Computed values

According to LDA, NbMoRhAl5 in Pmm2 (remark: doubtful: it includes the strain energy of another functional's geometry) has an E_f of -0.41 eV atom⁻¹.

According to r²SCAN, SbGa2Al3As6 in P3m1 has an E_f of -0.36 eV atom⁻¹.

At the r²SCAN level, Y3InN in Pm-3m shows an E_f of -1.20 eV atom⁻¹.

According to HSE, PdInO2 in P63/mmc (remark: doubtful: it includes the strain energy of another functional's geometry) has an E_f of -1.04 eV atom⁻¹.

At the HSE level, TiSiO4 in I-4m2 (remark: doubtful: it includes the strain energy of another functional's geometry) shows an E_f of -3.09 eV atom⁻¹.

According to GGA-PBEsol, Mg2Cd3SSe4 in R3m has an E_f of -0.85 eV atom⁻¹.

According to r²SCAN, RbGaC2O6 in R-3 has an E_f of -1.78 eV atom⁻¹.

At the HSE level, CrB2 in R-3m shows an E_f of -0.08 eV atom⁻¹. Experimentally, CrB2 (hexagonal, P6/mmm) has a formation enthalpy of -125.5 kJ/mol (298 K).